Compound & Symmetry & Functional & Remark & Result \\
\hline
monoclinic PbAg2S3 & Cc, No. 9 & HSE06 hybrid DFT & doubtful: the gap is so narrow that the bands may be crossed or inverted & calculated smallest direct gap 0.203 eV \\
ZnSnSe & P3m1 & GGA-PBEsol & - & compression modulus 58 GPa \\